[r²SCAN+D3(BJ)-ATM] intermetallic Nb₅Mo₃ (P4/mmm, tetragonal), (110) face, 4.5 Å thick layer: computed band gap = 0.00 eV
[GW (G₀W₀@r²SCAN)] monoclinic zirconium dioxide (P2₁/c, monoclinic), Mo incorporated on the Zr sublattice, substitution level 1/8: computed gap between filled and empty levels = 2.804 eV
[PBEsol] scandium indium nitride ScIn₄N₅, (100)-cut slab, thickness ≈ 7 Å, indexed as {310} in the underlying cubic cell, Al substituted for the outermost In: mean distance to the nearest neighbour = 2.067 Å, height between the outermost atoms = 7.425 Å, distance from a replaced site to the nearest atom of the rest of the film = 1.911 Å
[WC] Au3Cu (R-3m), (11-20) surface, 8.5 Å film: density of states within about 0.2 eV of the Fermi level = 0.311 states/eV per atom
[HSE06] intermetallic HfTiMnRh, (110)-cut slab, about 9 Å thick, with cobalt in place of the outermost manganese: work function = 4.28 eV
[HSE06] Ba₃CaAg₄Se₂Te₂F₄ (I4mm, tetragonal): energy of mixing from Ba2Ag2SeTeF2 and Ca2Ag2SeTeF2 in the P4mm structure = 13.54 meV/atom
[r2SCAN] Ti3Cu2O (P4132), (001) surface, 5.0 Å film: work function = 3.86 eV
[N12] intermetallic CoPt₅ (Cmmm, orthorhombic), (010) face, 11.6 Å thick layer: net magnetic moment = 0.55 μB per atom
[LDA] NbMo₃S₄Se₄ (P6̄m2, hexagonal): density of states within about 0.4 eV of the Fermi level = 0.230 states/eV per atom
[r2SCAN] lanthanum gold aluminum silicide La₃AuAl₃Si₂ (P6̄2m, hexagonal): volume = 22.7 Å³ per atom
[SG4] intermetallic Y₃Rh₈Ga (Cm, monoclinic), neutral missing Rh atom (site 1 of 4), 36 atoms per supercell: density of states within about 0.4 eV of the Fermi level = 0.889 states/eV per atom
[PBEsol] intermetallic Nb₈Pd (I4/mmm, tetragonal), neutral missing Nb atom (8-fold site), 27 atoms per supercell: density of states within about 0.4 eV of the Fermi level = 0.981 states/eV per atom
[HSE06] intermetallic GdRu₄Sn₆ (I4̄2m, tetragonal) (remark: doubtful: it includes the strain energy of another functional's geometry): formation energy = -0.42 eV per atom
[PBEsol] intermetallic Ir₈Co (I4/mmm, tetragonal), (100) face, 8.0 Å thick layer: work function = 5.03 eV
[PBEsol+DMFT] FeAsSb (P2/m): computed band gap = 0.00 eV
[PBEsol+D3(BJ)] In₂GaP₂As (Cm, monoclinic): mean electron effective mass = 0.03 electron masses